Computed values

transition-state theory on optB88-vdW//r2SCAN+rVV10 (no better than guessing on published processes) gives the initial uptake of tetrakis(dimethylamido)hafnium after the inhibitor chlorotrimethylsilane (100 Pa; a full layer wherever it stays) on Ru(0001) (clean) vs. a-HfO<sub>2</sub> (6.7 OH nm⁻²) (precursor pressure of 10 Pa) (remark: r2SCAN+rVV10 missed its lab check on sticking probabilities; first steps on ideal surfaces, not a film's selectivity; one patch of a glass that a learned potential made; the limits are for a further step that takes 1 s or no time; this approach missed its lab check on selectivity; uptake on HfO2 is rough; uptake on Ru(0001) may be too high) a lower limit of log10 of the uptake-rate ratio Ru(0001)/HfO<sub>2</sub> at 150 °C of 2.0, a lower limit of log10 of the uptake-rate ratio Ru(0001)/HfO<sub>2</sub> at 250 °C of 3.8, an upper bound of log_10(r_Ru(0001)/r_HfO<sub>2</sub>), r = uptake rate, at 150 °C of 14.3 and an upper bound of log_10(r_Ru(0001)/r_HfO<sub>2</sub>), r = uptake rate, at 250 °C of 13.4.